Computed values

formula	system	theory	remark	result
gas-phase dissociative electron attachment e⁻ + Ge(OEt)2 → Ge(OEt)⁻ + OEt	-	r2SCAN-D4//ωB97X-D3(BJ)	not checked against measurements; a structure keeps a stray imaginary mode	thermochemical threshold energy at 0 K 2.94 eV
otherwise hydrogen-covered germanium (110) face	band of the rock of SiH3 bonded to Si (2 modes per cell) at the reacting site after the step Si2H6(g) → Si2H5* + H* (at two bonded surface atoms (bare Ge and bare Ge)), slab model with a cell area of 1.4 nm²	rev-vdW-DF2	not checked against measurements; the product may have lower forms	infrared intensity (per cell, field normal to the surface) 10 km/mol
isolated neutral Mn–Kr atom pair	zero of energy at infinitely separated atoms, lowest electronic state obtained	scalar-relativistic r2SCAN	not checked against measurements	interaction energy (3.25 Å apart) 0.128 eV; interaction energy (3.5 Å apart) 0.067 eV; interaction energy (3.75 Å apart) 0.030 eV
aluminum nitride (AlN)	chlorine dopant on a nitrogen site, charge -1, spin 1/2, about Cs symmetry, nucleus: N with 4 Al at 1.87 to 1.92 Å, 3.65 Å from the atom with the most spin, mean of 2 alike	DD-PBE0 on HSE06 geometries	-	isotropic ¹⁴N hyperfine coupling a 14.2 MHz; axial ¹⁴N hyperfine coupling b (A∥ = a + 2b) 1.17 MHz; quadrupole coupling eQVzz/h of ¹⁴N 0.29 MHz; net spin on the atom (in its Voronoi cell) 0.031 electrons
monoclinic (P21/c) HfO2 with N on 3.12% of the anion sites and F on 3.12% of the anion sites	σ = 0, Hf32O60N2F2 supercell	r2SCAN+rVV10	-	effective coordination number of Hf 6.7; mean bond length of Hf 2.128 Å; effective coordination number of O 3.4; mean bond length of O 2.128 Å; effective coordination number of N 3.9; mean bond length of N 2.120 Å
gaseous Pd(dmamp)2	dmamp: 1-dimethylamino-2-methyl-2-propoxo	PBE0-D3(BJ)	-	Pd-O distance (centre to ligand) 1.983 Å; Pd-N distance (centre to ligand) 2.053 Å; intrinsic atomic orbital charge on the central Pd 0.74 e; Bader charge on the central Pd 0.80 e
Al/Sc-terminated Al3Sc(111) with one Sc atom 2.6 Å below the surface replaced by B	B does not stay on-site when relaxed	RPBE on rescaled rev-vdW-DF2 geometries	the same calculation in rev-vdW-DF2 missed its lab check on pure metals	substitution energy (B taken from gaseous BH3 minus 3/2 H2, Sc returned to solid Sc) 2.46 eV; segregation energy (from the like site 4.9 Å deep, negative if this site is favored) -0.41 eV
amorphous mixed oxide of indium, gallium and zinc in the atomic proportions 5:1:6	In atom (bonded to 6 O; 2.72 Å from the defect) at an O vacancy (charge 0; the missing O was bonded to 2 In and 2 Zn; nearest metals In at 1.4 Å, Zn at 2.2 Å, Zn at 2.6 Å, Zn at 2.6 Å and In at 2.7 Å)	HSE06 on r2SCAN geometries	such values missed their lab check, which had only other elements; a learned potential made the glass	quadrupole coupling C_Q of ¹¹⁵In 233 MHz
clean Co(0001)	ordered monolayer of the thiol C2H6S (R-SH → RS* + ½ H2, R = ethyl), Γ = 4.76 molecules nm⁻², 1/cell	BEEF-vdW on rev-vdW-DF2 geometries	this kind of calculation missed its lab check; such changes were mostly too negative	change in work function on coating -1.79 eV
decomposition of adsorbed Al(CH3CH(CH2)CH3)2F to adsorbed Al(CH3CH(CH2)CH3)2 and adsorbed F on NiAl(110) terminated by both Al and Ni	-	RPBE//rev-vdW-DF2	no saddle was found on the path; the top lies below the separated reactants or products	energy of the proposed path's top above the adsorbed reactant 0.33 eV; energy of the proposed path's top relative to the gas-phase reactant 0.16 eV
the reaction CH4* → CH3* + H* on Ru/Si-terminated CsCl-type RuSi(110)	-	harmonic transition-state theory on rev-vdW-DF2	this method missed its lab check on barriers	log10 of the forward rate constant in s⁻¹ (200 °C) 1.0; log10 of the forward rate constant in s⁻¹ (300 °C) 2.7; log10 of the forward rate constant in s⁻¹ (400 °C) 3.8; log10 of the backward rate constant in s⁻¹ (300 °C, per site at unit coverages) 8.3; log10 of the reaction probability per collision from the gas (300 °C) -8.8
the reaction CH2NH* → CH2* + NH* on Si-terminated Mo5Si3(110)	-	harmonic transition-state theory on rev-vdW-DF2	this method missed its lab check on barriers; a much lower path may exist	log10 of the forward rate constant in s⁻¹ (200 °C) -3.8; log10 of the forward rate constant in s⁻¹ (300 °C) -0.8; log10 of the forward rate constant in s⁻¹ (400 °C) 1.4; log10 of the backward rate constant in s⁻¹ (300 °C, per site at unit coverages) -5.6; log10 of the reaction probability per collision from the gas (300 °C) -0.2